Computed values

Formula & Case & Functional & Net spin on all the Hf atoms [electrons] & Net spin on all the O atoms [electrons] & Net spin on all the Si atoms [electrons] & Net spin on all the Zr atoms [electrons] \\
\hline
monoclinic HfO₂ & silicon–zirconium defect pair (Si_Hf–Zr_Hf), defect charge -1, electron spin 1/2, point symmetry ~C1 & PBEsol on HSE06 geometries & 0.06 & 0.37 & 0.56 & 0.01 \\